* rhenium (P6₃/mmc), F–vacancy complex, F coordinated by 3 Re, vacancy formation energy included, F from HF releasing H₂: r2SCAN+rVV10 on rescaled r2SCAN geometries (remark: not checked against measurements) solution energy (without zero-point energy) 4.33 eV, solution energy (with zero-point energy from r2SCAN) 4.27 eV
* Ta2AlC (P63/mmc), N trapped at a vacancy of Al, N next to 3 Al and 2 Ta, including the vacancy's formation, N taken from NH3 with release of H2, removed Al referred to the pure element: PBEsol on rescaled r2SCAN geometries (remark: not checked against measurements; a site further from the vacancy may bind it more) solution energy (without zero-point energy) 2.77 eV, solution energy (with zero-point energy from r2SCAN) 2.37 eV